Computed values

CuBe2GaTe4 [I-4], temperature: 300, bands: hse06, carriers: holes, doping: 19 by r²SCAN's bands fitted to HSE06's (with spin-orbit coupling) -> band gap of the bands used, in HSE06 with spin-orbit coupling 1.36 eV
ZnAlPS [R3m] by r²SCAN's bands fitted to HSE06's (with spin-orbit coupling) -> band gap of the bands used, in HSE06 with spin-orbit coupling 2.96 eV